Task: estimate the DFT-r2SCAN result for Pd at the Rh(111)/β-Si3N4(0001) coincidence interface (solute coverage 1 atom per 1.56 nm², 25:3 coincidence cell, 30° rotation, Si3N4 strained 2% and 2%) (remark: not checked against measurements; an idealized interface, with no sites tried inside the Si3N4; the host has moments that may be an artifact; the fracture surfaces are metastable; includes a transfer of charge that parted faces wouldn't have).
Answer: free-surface segregation energy, solute on the Si3N4 fracture surface, referenced to a substitutional site in bulk rhodium (negative if bound) -0.07 eV